First-principles data

Within WC, F(i)[0] in zinc blende Si0.5Ge0.5 (32 atoms/cell) (remark: doubtful) is found to have a net magnetic moment of the simulation cell (spin only) of 0.003 Bohr magnetons and a largest on-site spin moment of 0.001 Bohr magnetons. A (11-20)-oriented slab of niobium nitride (thickness ~7 Å, V replacing the outermost Nb atoms) was studied in GGA-PBEsol (remark: doubtful), where its electronic density of states near the Fermi level (within about 0.2 eV) equals 0.388 states/eV per atom and its largest on-site spin moment equals 0.951 Bohr magnetons.